formula	symmetry	system	lab value	theory	remark	result
wurtzite CdSe	-	-	band gap 1.75 eV (hexagonal)	HSE06	-	calculated min. direct gap 1.625 eV
NiMo	No. 166	-	-	LDA	-	E_f 0.21 eV per atom
ordered Mn₂Ga₀.₅Al₀.₅P₂	No. 12	-	-	r2SCAN	-	total magnetic moment per atom 0.76 μ_B/atom
TiSiC₂	No. 160	-1.6% [0001] uniaxial strain	-	PBEsol	-	cell parameter a 3.181 Å; unit-cell edge length c 15.73 Å; ρ 3.614 g/cm3; average nearest-neighbor distance 1.918 Å; smallest first-neighbour distance of carbon 1.884 Å; longest C–neighbour distance in the first coordination sphere 2.044 Å
half-Heusler CoNbSb	-	-	-	PBEsol	without LO-TO splitting	highest Γ-point phonon frequency 232 cm⁻¹
Hf2IrNi	P4/mmm	-	-	MACE-MPA-0 (machine-learned potential)	-	volume per atom 17.0 Å³/atom
SnGeSi6	R3m	-	-	PBE	-	cell parameter a 7.987 Å; unit-cell edge length c 9.755 Å; ρ 3.326 g/cm3; average nearest-neighbor distance 2.421 Å; smallest first-neighbour distance of germanium 2.437 Å; longest Ge–neighbour distance in the first coordination sphere 2.586 Å
Zr₂CO	No. 123	-	-	PBEsol	-	volume per atom 12.2 Å³/atom
ordered Sc₀.₇₅In₀.₂₅N	No. 166	+1.2% [11̄00] uniaxial strain	-	PBEsol	-	harmonic mean of the directional hole effective masses 0.394 mₑ
ordered Ba₀.₅Sr₀.₅HfO₃	No. 44	P = 10 GPa	-	r2SCAN	-	lowest ω_opt(Γ) (< 0 if imaginary) 15.68 cm⁻¹; average electronic part of the relative permittivity 4.243; directionally averaged long-wavelength refractive index 2.060
NbV₂TiO₈	No. 6	shear strain of +4.5% between the [010] and [100] directions	-	PBE	doubtful: the cells may differ in a second way, such as a distortion that only some of them made, so their differences needn't come from the stated change	smallest first-neighbour distance of titanium 1.878 Å; longest Ti–neighbour distance in the first coordination sphere 1.976 Å
InB₃N₂P₂	No. 25	-	-	PET-OMAD-S+D3(BJ) (machine-learned potential)	-	volume per atom 13.3 Å³/atom
ZrSi₄Ge₅	No. 160	-	-	PBE	doubtful	density of states within about 0.2 eV of the Fermi energy 0.125 states/eV per atom
TaAlC₂	No. 123	-	-	MACE-MPA-0 (machine-learned potential)	-	volume per atom 10.7 Å³/atom
TaVBi₃O₉	No. 4	-	-	r2SCAN	-	total magnetic moment per atom 0.07 μ_B/atom
Bi₂SnSe₂Te₂	-	two-dimensional (2D) nanosheet	-	HSE06	-	calculated VBM–CBM gap 0.45 eV